DFT results

transition-state theory on rev-vdW-DF2//r2SCAN+rVV10 predicts that the reaction O-H* + Ru(tmm)(CO)3 → O-Ru(CO)3(tmm·H)* (Ru(tmm)(CO)3 = tricarbonyl(trimethylenemethane)ruthenium) at a full inhibitor layer of 1,3-dimethylimidazol-2-ylidene (bound by IMe + H* → C5H9N2*; 0.7 per nm²) on methylated amorphous SiO2 (a model of SiOCH), with 2.8 Si-CH3 and 1.4 OH per nm² (1.45 nm² cell, gas at 10 Pa) (remark: not checked against measurements; from a constrained structure, not a true saddle; one patch of a glass that a learned potential made; the slab may have a lower form; the true top may be higher; with estimated vibrations) has a Arrhenius activation energy of the reaction from the adsorbed state (250 °C) of 0.97 eV, a log10 of the rate constant of the reaction from the adsorbed state in s⁻¹ (250 °C) of 3.7, a log10 of the reverse rate constant in s⁻¹ (250 °C) of 5.7 and a log10 of the forward rate per site in s⁻¹, ignoring the reverse reaction (250 °C) of -6.2.